Simulation summary

Hf2NbGa (space group P4/mmm), (110) surface, 7.3 Å film by r²SCAN => mean nearest-neighbor separation 2.873 Å, vertical distance between the film's topmost and bottommost nuclei 5.236 Å, minimum atomic pair distance r_min 2.858 Å
Sc2GeTe (space group R3m, rhombohedral), (11-20) face, film 5.9 angstroms in thickness by GGA-PBEsol => mean nearest-neighbor separation 2.668 Å, vertical distance between the film's topmost and bottommost nuclei 4.245 Å, minimum atomic pair distance r_min 2.574 Å
LaZrCu (space group Cmcm, orthorhombic), (0 0 1) face, film 7.4 angstroms in thickness by r²SCAN => mean nearest-neighbor separation 2.838 Å, vertical distance between the film's topmost and bottommost nuclei 5.020 Å, minimum atomic pair distance r_min 2.728 Å
Sc3GaO (space group P63/mmc, hexagonal), (10-10) face, film 15.8 angstroms in thickness by r²SCAN => mean nearest-neighbor separation 2.358 Å, vertical distance between the film's topmost and bottommost nuclei 14.23 Å, minimum atomic pair distance r_min 2.187 Å
LuZnSn2, (100) thin film, approx. thickness 8 Å, Sc instead of the outermost Lu by GGA-PBEsol => mean nearest-neighbor separation 2.830 Å, distance between the outermost atomic planes 6.790 Å, distance from a substituent to the closest unsubstituted atom of the slab 2.895 Å
Fe4PtNi (space group Pmmm, orthorhombic), (1 1 0) face, film 6.2 angstroms in thickness by GGA-PBEsol => mean nearest-neighbor separation 2.473 Å, vertical distance between the film's topmost and bottommost nuclei 4.230 Å, minimum atomic pair distance r_min 2.420 Å
IrCoGe2 (space group Fm-3m, cubic), (1 1 0) face, film 6.3 angstroms in thickness by r²SCAN => mean nearest-neighbor separation 2.540 Å, vertical distance between the film's topmost and bottommost nuclei 4.528 Å, minimum atomic pair distance r_min 2.460 Å
AuCu2Sn3 (space group P-3m1), (10-10) surface, 3.6 Å film by r²SCAN => mean nearest-neighbor separation 2.594 Å, vertical distance between the film's topmost and bottommost nuclei 2.249 Å, minimum atomic pair distance r_min 2.542 Å
CaTiF6 (calcium fluorotitanate) (space group Fm-3m, cubic), (0 0 1) face, film 4.1 angstroms in thickness by HSE06 => mean nearest-neighbor separation 1.910 Å, vertical distance between the film's topmost and bottommost nuclei 3.592 Å, minimum atomic pair distance r_min 1.796 Å
CaPdSeO6 (space group P312, trigonal), (11-20) face, film 10.0 angstroms in thickness by HSE06 => mean nearest-neighbor separation 1.833 Å, vertical distance between the film's topmost and bottommost nuclei 9.366 Å, minimum atomic pair distance r_min 1.635 Å
Zr4NO (space group I41md, tetragonal), (1 1 0) face, film 10.7 angstroms in thickness by GGA-PBEsol => mean nearest-neighbor separation 2.212 Å, vertical distance between the film's topmost and bottommost nuclei 9.704 Å, minimum atomic pair distance r_min 2.119 Å
DyNi2Si2 (space group I4/mmm), (100) surface, 3.9 Å film by GGA-PBEsol => mean nearest-neighbor separation 2.338 Å, vertical distance between the film's topmost and bottommost nuclei 2.363 Å, minimum atomic pair distance r_min 2.247 Å
CaMgCu (space group P4/nmm, tetragonal), (1 0 0) face, film 12.7 angstroms in thickness by r²SCAN => mean nearest-neighbor separation 2.806 Å, vertical distance between the film's topmost and bottommost nuclei 10.80 Å, minimum atomic pair distance r_min 2.613 Å
Mg4La2PtAg (space group Amm2), (010) surface, 8.8 Å film by r²SCAN => mean nearest-neighbor separation 2.790 Å, vertical distance between the film's topmost and bottommost nuclei 6.718 Å, minimum atomic pair distance r_min 2.669 Å
Nb2Co3Al (space group P63/mmc, hexagonal), (10-10) face, film 12.6 angstroms in thickness by r²SCAN => mean nearest-neighbor separation 2.420 Å, vertical distance between the film's topmost and bottommost nuclei 11.31 Å, minimum atomic pair distance r_min 2.163 Å
MnFe2Pt2Ni (space group P4/mmm, tetragonal), (1 1 0) face, film 3.8 angstroms in thickness by GGA-PBEsol (remark: not the ground state) => mean nearest-neighbor separation 2.464 Å, vertical distance between the film's topmost and bottommost nuclei 2.233 Å, minimum atomic pair distance r_min 2.334 Å
L12 PtNi3 (space group Pm-3m, cubic), (3 1 1) face, film 5.4 angstroms in thickness by GGA-PBEsol => mean nearest-neighbor separation 2.436 Å, vertical distance between the film's topmost and bottommost nuclei 4.183 Å, minimum atomic pair distance r_min 2.400 Å
Ag2SiSe3 (space group Cmc21, orthorhombic), (1 0 0) face, film 18.0 angstroms in thickness by HSE06 => mean nearest-neighbor separation 2.378 Å, vertical distance between the film's topmost and bottommost nuclei 16.27 Å, minimum atomic pair distance r_min 2.224 Å
TaW5Mo4 (space group P4/mmm, tetragonal), (1 1 0) face, film 4.5 angstroms in thickness by r²SCAN => mean nearest-neighbor separation 2.570 Å, vertical distance between the film's topmost and bottommost nuclei 2.255 Å, minimum atomic pair distance r_min 2.553 Å
Ti2NSb (space group P63/mmc), (10-10) surface, 13.9 Å film by r²SCAN => mean nearest-neighbor separation 2.256 Å, vertical distance between the film's topmost and bottommost nuclei 13.50 Å, minimum atomic pair distance r_min 1.967 Å
In2Te5(II) (space group C2/c), sheet, 1 layer by rVV10 => mean nearest-neighbor separation 2.864 Å, distance between the outermost atomic planes 4.207 Å, a 4.397 Å, lattice constant b 16.68 Å
Pd8AuZn2 (space group C2/m, monoclinic), (1 0 0) face, film 13.1 angstroms in thickness by r²SCAN => mean nearest-neighbor separation 2.613 Å, vertical distance between the film's topmost and bottommost nuclei 12.01 Å, minimum atomic pair distance r_min 2.497 Å
ilmenite-type magnesium metagermanate, (10-11) face, film 8.2 angstroms in thickness by HSE06 => mean nearest-neighbor separation 1.844 Å, vertical distance between the film's topmost and bottommost nuclei 7.710 Å, minimum atomic pair distance r_min 1.726 Å
SnGeSeTe (space group R3m), (010) surface, 10.4 Å film by GGA-PBEsol => mean nearest-neighbor separation 2.675 Å, vertical distance between the film's topmost and bottommost nuclei 8.384 Å, minimum atomic pair distance r_min 2.624 Å